Computed values

PBEsol predicts that Ti₂GeN (11-20) [R-3m, No. 166] (4.5 Å slab) has a surface energy σ of 2.03 J/m^2.
LDA predicts that a two-dimensional (2D) nanosheet of Au₂SbF₈ [C2/m, No. 12] (1L) (remark: doubtful) has a WF of 8.45 eV.
r2SCAN predicts that neutral Rh on the Ni site (Rh_Ni) in MgRh₄NiIn₂ [P4/mmm, No. 123] (simulation box of 32 atoms) has a mean density of states in a window of roughly ±0.4 eV centred on E_F of 0.540 states/eV per atom, a degree of spin polarisation around E_F of -34.08 %, a total spin moment per cell of 8.837 μB and a largest local magnetic moment (spin contribution) of 1.181 μB.
HSE03 predicts that YScSb (100) [P4/nmm, No. 129] (10.7 Å slab) has a calculated E_gap of 0.00 eV.